Computed values

## HfO2 with the monoclinic P21/c structure and dual cation substitution by Y (3.12%) and P (3.12%), fully relaxed Hf30YPO64 supercell, one special quasi-random structure
r2SCAN+rVV10 results
effective CN of O: 3.2
average bond length l_av of O: 2.087 Å

## Si2Cl6(ad) → 2 SiCl3(ad) on Si-terminated NbSi2(10-12), precovered with 3.9 Si per nm², surface cell area 1.53 nm²
r2SCAN+rVV10//rev-vdW-DF2 results
remark: not checked against measurements; the surface itself rearranges; the search may have missed a lower arrangement of the layer
reaction energy relative to isolated adsorbed species, without coadsorbate interactions: -1.65 eV

## amorphous In-Ga-O with In:Ga = 1:2, O atom (bonded to 1 In and 2 Ga at 1.85 to 2.13 Å), quenched, defect-free, sample ID 5
LAK on r2SCAN geometries results
remark: such values missed their lab check; a learned potential made the glass
¹⁷O quadrupolar coupling constant C_Q: -4.83 MHz

## gas-phase reaction MoOF4 + SiH(NH2)3 → MoH(OSi(NH2)3)F4, second reactant: a molecular model of a hydride on nitride; surface modeled: silicon nitride
PBE0-D3(BJ)//ωB97X-D3(BJ) results
remark: not checked against measurements; the new group bends back onto the metal, which a surface may not allow
enthalpy change from reactants to products at 298 K: -36.5 kJ/mol